Computed values

Boltzmann equation in the hybrid HSE06 run on rhombohedral ZnGa4P4S in R3m, temperature: 300 finished: HSE06-BTE ⟨κ_l⟩ at room temperature = 35.19 W m-1 K-1, phonon thermal conductivity κ_ph in the direction where it is lowest, from the Boltzmann equation with HSE06 at room temperature = 31.89 W m-1 K-1, HSE06 Boltzmann-transport lattice thermal conductivity anisotropy (highest/lowest direction) at room temperature = 1.16, mode-averaged relative phonon linewidth ⟨Γ/ω⟩ (HSE06 + BTE, 300 K) = 0.82 %, κ_C/(κ_P + κ_C) at room temperature (phonon BTE, HSE06) = 0.40 %
r2SCAN+rVV10 run on orthorhombic MgSb2 (114) surface in Immm finished: specific surface energy = 0.51 J/m²
PBEsol run on cubic Ta3V2SiC in Fd-3m finished: ρ_calc = 11.82 g/cm³, ΔE vs. competing phases = 65 meV/atom, D(E_F) = 0.58 per eV per atom
r2SCAN run on ZnBe3Te4 in P-43m finished: net magnetic moment μ = 0.00 Bohr magnetons per atom
r2SCAN+rVV10 run on trigonal CsFeAlH6 in P-3m1 finished: formation energy per atom = -0.20 eV atom⁻¹
r2SCAN run on orthorhombic TiAlGe in Cmcm, spin-orbit: if heavy finished: r2SCAN resistivity of a square wire of width 8 nm at room temperature, including any spin-orbit correction = 21.3 uOhm cm
r2SCAN run on Y4As3Se in I4/mmm, (100) surface finished: vacuum work function = 3.21 eV
r2SCAN run on monoclinic Cs2AuPO4 in C2/m finished: volume per atom = 22.6 Å3/atom
HSE06 run on tetragonal Ag2CuTaTe4 in P-42m finished: computed E_gap = 1.83 eV
r2SCAN with independent particles and HSE06's gap run on monoclinic Sr3Ca2YAlSn5O18 in P2_1/m, gap: HSE06, wavelength: 589, thickness: 500 finished: variation of the optical absorption onset with polarisation = 0.16 eV, α(589 nm) = 0.00 per μm, theoretical maximum solar cell efficiency for a film 500 nm thick = 0.0 %, high-frequency dielectric constant ε_∞ in the independent-particle approximation = 3.68, Abbe number = 42.0
r2SCAN run on ThOs2 in P63/mmc finished: G-modulus = 33 GPa, Young's modulus of elasticity = 95 GPa
r2SCAN run on BaTiHO2 in P4/mmm finished: volume per atom = 12.9 Å3/atom
HSE06 run on hexagonal Al5C3N in P6_3/mmc finished: HSE06 minimum same-k energy spacing from the lowest conduction band to the next near the conduction band minimum (up to 5 eV) = 0.06 eV
r2SCAN run on orthorhombic CsPt9CuSiAs2 in Pmma finished: volume per atom = 18.3 Å3/atom
perturbation theory (r2SCAN) run on hexagonal zirconium diiodide in P6_3/mmc, temperature: 600, bands: hse06, carriers: electrons, doping: 19 finished: high-frequency dielectric constant ε_∞ used in the AMSET calculation = 11.2
PBEsol run on Y4NiRh2Pd in R-3m, (11-23) surface, no spin finished: vacuum work function = 3.23 eV
strained cells' stresses (r2SCAN) run on monoclinic Cu2ZnSiTeS3 in Cm finished: longitudinal elastic stiffness given to AMSET = 122 GPa
Boltzmann equation in PET-MAD, on a structure that the potential relaxed and DFT didn't run on orthorhombic AgCu3O2 in Ibam, temperature: 300 finished: coherence fraction κ_C/κ_L at room temperature (MLIP, BTE) = 20.22 %, 4ph share of the total scattering rate of heat-carrying phonons at room temperature (phonon BTE with an ML potential) = 19.1 %, Λ_50 at room temperature (phonon BTE, MLIP) = 2.8 nm, κ_ph(300 K) along a from Boltzmann transport with a machine-learned force field = 1.68 W m-1 K-1, phononic thermal conductivity κ_ph parallel to the crystallographic b axis at room temperature from the BTE with a machine learning potential (MLP) = 1.60 W m-1 K-1, MLIP-based BTE lattice thermal conductivity along c at room temperature = 1.80 W m-1 K-1
r2SCAN+rVV10 run on CsSiCl3 in R3m finished: volume per atom = 31.1 Å3/atom
r2SCAN+rVV10 run on triclinic TlCu3In6SiTe13 in P1 finished: bulk modulus = 25 GPa
strained cells' levels (r2SCAN, without spin-orbit coupling) run on rhombohedral silver bismuth selenide in R-3m finished: deformation potential E_def of the valence band = 3.5 eV
B3LYP run on Li2AlBTe4 in Pc (remark: without LO-TO splitting) finished: top zone-centre optical mode = 505 cm-1
r2SCAN run on Ca3WN3 in Cmcm (remark: the magnetic order is undecided) finished: largest atomic magnetic moment = 0.03 μB, magnetization = 0.05 T, abs(P(E_F)) = 23 %
r2SCAN run on rhombohedral PdIBr in R-3 finished: ρ_calc = 4.94 g/cm³, ΔE vs. competing phases = 55 meV/atom, cohesive energy = 2.54 eV atom⁻¹
r2SCAN run on orthorhombic SrAg2SiSe4 in Ama2 finished: formation energy per atom = -0.88 eV atom⁻¹
Boltzmann equation in PET-MAD, on a structure that the potential relaxed and DFT didn't run on orthorhombic NiPdO2 in Pmmm, temperature: 300 finished: mean relative phonon linewidth at room temperature (BTE, machine-learning potential) = 0.40 %, coherence fraction κ_C/κ_L at room temperature (MLIP, BTE) = 0.05 %, 4ph share of the total scattering rate of heat-carrying phonons at room temperature (phonon BTE with an ML potential) = 5.2 %, Λ_50 at room temperature (phonon BTE, MLIP) = 176.0 nm
r2SCAN+rVV10 run on cubic Hg3As2Se6 in I-43m finished: bulk modulus = 27 GPa
r2SCAN, for the best-conducting or the mean polarisation run on hexagonal Sc3Si5 in P-62m (remark: above a zero of ε1 at 0.44 eV that is too damped to count) finished: lowest plasmon energy (best-conducting or mean polarization) = 17.21 eV
r2SCAN run on Bi8WMo2TeO24 in P21 finished: formation energy per atom = -1.64 eV atom⁻¹
Meep, on r2SCAN run on cubic La6Ni3Pd3P16S in P-43n, gap: HSE06, wavelength: 248, period: 100, width: 30, height: 150 finished: wire-grid extinction ratio (ER) at λ = 248 nm = 33.7 dB, wire-grid polarizer transmittance at 248 nm = 44 %
optB86b-vdW run on GeS2 in P42/nmc finished: formation energy per atom = -0.33 eV atom⁻¹ [experiment: GeS2 (phase not stated): formation enthalpy -125.4 kJ/mol (298 K)]
r2SCAN run on La2BiV2O8(AsO4) in C2/c finished: formation energy per atom = -2.66 eV atom⁻¹